* MoO₂Br₂* → MoO₂Br* + Br* on Mo(110) precovered with 23.2 B/nm², 1.12 nm² surface supercell: RPBE//rev-vdW-DF2 (remark: the saddle has no imaginary mode on a rigid slab) energy of the activated complex relative to the reactant in the gas phase -0.35 eV, transition-state energy relative to that on the clean surface, both referenced to the gas phase 2.72 eV
* the reaction Ru(acac)3* → Ru(acac)2* + acac* on Ru(10-15) precovered with 5.9 CO per nm², 1.69 nm² cell, acac: acetylacetonate: rev-vdW-DF2 (remark: this method missed its lab check on clean surfaces' barriers; any barrier to entering the layer is left out) energy of the activated complex relative to the reactant in the gas phase -3.88 eV